Calculated properties

CsCl-type MnNi, silver-for-manganese substitution, 1 in 16
functional: DFT (PBEsol)
density of states within about 0.4 eV of the Fermi level: 0.753 states/eV per atom
spin polarisation near the Fermi level: -32.68 %
net spin moment of the cell: 64.82 μB
largest spin moment on one atom: 3.472 μB

HfTi4Se8Te2 in P-3m1
functional: r²SCAN+rVV10
density of states within about 0.4 eV of the Fermi level: 0.363 states/eV per atom

Al2Hf2Pt in P4/mbm, no. 127
functional: LAK
density of states within about 0.4 eV of the Fermi level: 0.337 states/eV per atom

La5Pb3Sb in P6_3/mcm, no. 193
functional: DFT (LDA)
density of states within about 0.4 eV of the Fermi level: 0.857 states/eV per atom

La2N2Ni in I4/mmm, no. 139, oxygen-for-nitrogen substitution, 1 in 10
functional: DFT (PBEsol)
remark: doubtful: the average over energy may be far from the value at the Fermi level itself, and can even change the other way
density of states within about 0.4 eV of the Fermi level: 0.310 states/eV per atom

L12 Ni3Sn in Pm-3m, no. 221, zinc-for-tin substitution, 1 in 8
functional: SCAN
density of states within about 0.4 eV of the Fermi level: 0.886 states/eV per atom

FeCo4 in P-3m1, Ru substituting for Fe, 16.7% Ru
functional: r²SCAN+rVV10
density of states within about 0.4 eV of the Fermi level: 0.750 states/eV per atom
spin polarisation near the Fermi level: -57.86 %
largest spin moment on one atom: 2.794 μB

Co2FeSi in Fm-3m, no. 225, lithium-for-cobalt substitution, 1 in 16
functional: DFT (r2SCAN)
density of states within about 0.4 eV of the Fermi level: 0.408 states/eV per atom
spin polarisation near the Fermi level: -32.02 %
net spin moment of the cell: 45.3 μB
largest spin moment on one atom: 3.057 μB

Ag3Ba2GaIn4 in P-4m2, no. 115
functional: DFT (PBEsol)
remark: doubtful: it relaxed to a cell whose proportions differ from the given one's by over 8%
density of states within about 0.4 eV of the Fermi level: 0.547 states/eV per atom

Co3Pd2 in P-6m2
functional: optB88-vdW
density of states within about 0.4 eV of the Fermi level: 1.136 states/eV per atom
spin polarisation near the Fermi level: -58.54 %
largest spin moment on one atom: 1.973 μB

Ba4Nb3O12Sc in Im-3m, no. 229, neutral boron interstitial, 40-atom cell
functional: hybrid DFT (HSE06)
density of states within about 0.4 eV of the Fermi level: 0.166 states/eV per atom

Sb2AsS2 in C2/m
functional: rVV10
density of states within about 0.4 eV of the Fermi level: 0.043 states/eV per atom

AgIrRu6 in P4/mmm, no. 123, palladium-for-silver substitution, 1 in 4
functional: DFT (r2SCAN)
density of states within about 0.4 eV of the Fermi level: 1.111 states/eV per atom

Al5Pd in I4/mcm, no. 140, indium-for-palladium substitution, 1 in 8
functional: HISS
density of states within about 0.4 eV of the Fermi level: 0.203 states/eV per atom

Al8RhRu3 in C2/m, no. 12
functional: DFT (PBEsol)
density of states within about 0.4 eV of the Fermi level: 0.345 states/eV per atom

OsSi3Th in I4mm, no. 107
functional: r²SCAN-L
density of states within about 0.4 eV of the Fermi level: 0.356 states/eV per atom